Calculated properties

| Formula | Space group | System | Theory | Remark | Average electron effective mass [m₀] |
|---|---|---|---|---|---|
| monoclinic C4H7BrINTe2 | Cc | +2% axial strain along [001] at fixed cross-section | GGA-PBEsol | doubtful | 2.03 |
| tetragonal LiGaS2 | I-42d | - | r²SCAN | - | 0.37 |